DFT results

formula; symmetry; system; method; remark; result
monoclinic hafnia; -; F_O–Ti_Hf pair, charge 0, spin 1/2, on the O site with 3 Hf at a mean 2.08 Å, about C1 symmetry, nucleus: Ti with 6 O at 2.00 to 2.32 Å and 1 F at 2.21 Å, part of the defect and with the most spin; PBEsol on HSE06 geometries; "transition-metal guests' couplings missed their lab check; much of the isotropic part may be the PAW potential's error; the orbital term is left out, and may be large"; isotropic HFCC of titanium-47 36.5 MHz
Sc/V co-substituted Pca2₁ HfO2 (Sc on 6.25% of cation sites, V on 6.25% of cation sites); -; fully relaxed, single Hf28Sc2V2O64 SQS; r2SCAN+rVV10; -; "cell volume normalized per cation site 33.03 Å3; mean anion polar displacement (fluorite reference) 0.246 Å"
formation of Al* and N(CH3)2* from Al(N(CH3)2)* over the Al-terminated (100) facet of NiAl; -; -; harmonic transition-state theory on r2SCAN+rVV10//rev-vdW-DF2; the same calculation in rev-vdW-DF2 missed its lab check on barriers; "log₁₀ of the forward rate constant k_f (s⁻¹) at 200 °C 3.7; log₁₀ of the forward rate constant k_f (s⁻¹) at 300 °C 5.5; log₁₀ of the forward rate constant k_f (s⁻¹) at 400 °C 6.7; lg(k_rev/s⁻¹) at 300 °C, site-normalised, unit coverages 1.4"
one F atom replacing one O atom in amorphous In-Ga-Zn oxide (In:Ga:Zn atomic ratio 5:1:3); -; average over sites; HSE06 (relaxed in HSE06) + transition-state theory with r2SCAN prefactors; "a learned potential made the glass; not checked against measurements; a lower hop is often missed; one hop doesn't show how mobile it is"; "lg of the lowest-barrier F migration-hop rate in s⁻¹, charge +1, at 100 °C -6.5; lg of the lowest-barrier F migration-hop rate in s⁻¹, charge +1, at 250 °C -0.9; lg of the lowest-barrier F migration-hop rate in s⁻¹, charge +1, at 400 °C 2.3"
quartz-type germania; -; Al_Ge–F_O pair, charge -1, spin 1/2, about C1 symmetry, nucleus: O with 1 Ge at 1.71 Å and 1 Al at 1.74 Å, 3.23 Å from the atom with the most spin; DD-PBE0 on HSE06 geometries; this charge is never the stable one; "¹⁷O A_iso -23.2 MHz; ¹⁷O anisotropic hfi parameter (A∥ − a)/2 -1.17 MHz; ¹⁷O quadrupole coupling constant -6.82 MHz; net unpaired spin inside the atomic Voronoi polyhedron 0.021 electrons"
adsorbed Si2Cl6 → adsorbed SiCl2SiCl3 + adsorbed Cl on Ni/Si-terminated NiSi(111) bearing 1.9 Me-amd ligands per nm²; -; 1.54 nm² cell, Me-amd: N,N'-dimethylacetamidinate; harmonic transition-state theory on RPBE//rev-vdW-DF2; "the search may have missed a lower arrangement of the layer; may be too fast, as any rise to the separated fragments isn't counted; the reactant is unbound in this method, so this means little"; "log₁₀ of the forward rate constant k_f (s⁻¹) at 200 °C 3.5; log₁₀ of the forward rate constant k_f (s⁻¹) at 300 °C 5.1; log₁₀ of the forward rate constant k_f (s⁻¹) at 400 °C 6.2"
hafnium disilicide (110); Cmcm; C49 structure, axes c < a < b, 17.7 Å slab, cut between atomic planes 0.70 Å apart, with Si outermost on both sides, reconstructed in a cell of 3.64 × 15.05 Å, on one of the slab's two faces, for the Hf atom 1.41 Å below the outermost atom; DFT (r2SCAN); "r2SCAN probably overstates the clean faces' magnetism; may depend on the slab's thickness; the slab may have begun to change phase, so it may depend on the thickness"; "net Bader charge 1.32 e; shortest hafnium-silicon distance 2.688 Å; atomic magnetic moment 0.07 μB"
Mg-doped rock-salt BaO (1 Mg replacing Ba in 16 formula units); -; R3m, cell relaxed at zero pressure, pseudocubic frame with a ≤ b ≤ c; r2SCAN+rVV10; "not checked against measurements; the cell is polar, so this may be a frozen ferroelectric's response; includes local shifts around the defects"; ionic polarisation using formal charges 11.4 μC cm⁻²